Simulation summary

DFT-r2SCAN gives neutral interstitial cadmium (Cd_i) in monoclinic Cd5ZnS3Se3 (Pm, No. 6) (24-atom cell) a computed widest gap near the Fermi level of 0.455 eV and a computed gap between filled and empty levels of 0.000 eV. RS-DDH+SOC gives a strontium-for-barium substitution (SrBa) in orthorhombic BaSnO3 (barium stannate) (Imma, No. 74) (1 in 6) a computed widest gap near the Fermi level of 3.404 eV and a computed gap between filled and empty levels of 3.404 eV. As measured, undoped BaSnO3 (perovskite, Pm-3m) has a band gap of 3.1 eV. DFT-HSE06 predicts that a neutral aluminum antisite on the phosphorus site (AlP) (site 2 of 4) in monoclinic GaAl4P4As (Cm, No. 8) (30-atom cell) has a computed widest gap near the Fermi level of 0.519 eV, a computed gap between filled and empty levels of 0.000 eV, a net spin moment of the cell of 2 μB and a largest spin moment on one atom of 0.182 μB. DFT-HSE06 gives a sodium-for-calcium substitution (NaCa) (site 3 of 3) in breyite (calcium metasilicate) (P-1, No. 2) (1 in 6) a computed widest gap near the Fermi level of 4.566 eV, a computed gap between filled and empty levels of 1.826 eV, a net spin moment of the cell of 1 μB and a largest spin moment on one atom of 0.474 μB. PBEsol0 gives a neutral cobalt monovacancy (VCo) in cubic CoIn2O4 (cobalt indate) (Fd-3m, No. 227) (28-atom cell) (remark: doubtful) a computed widest gap near the Fermi level of 2.009 eV. r2SCAN+rVV10 predicts that tetragonal KFeO2 (potassium ferrite) (I-42d, No. 122) has a computed widest gap near the Fermi level of 2.439 eV and a computed gap between filled and empty levels of 2.439 eV. r2SCAN0 gives tetragonal Zr3GeO8 (I-42m, No. 121) a computed widest gap near the Fermi level of 6.864 eV and a computed gap between filled and empty levels of 6.864 eV. DFT-PBEsol gives La substituting for Ba in BaN6 (P21/m) (1 in 4) a computed widest gap near the Fermi level of 3.441 eV and a computed gap between filled and empty levels of 0.000 eV.